In$_3$Zr$_2$ [Fdd2, #43]; r2SCAN; principal EFG component V$_{zz}$ at the Zr site -3.49 ×10²¹ V/m²; (V$_{xx}$ − V$_{yy}$)/V$_{zz}$ at the Zr site 0.49; magnitude of e²qQ/h at the Zr site 14.9 MHz; highest NQR transition frequency for Zr 4.27 MHz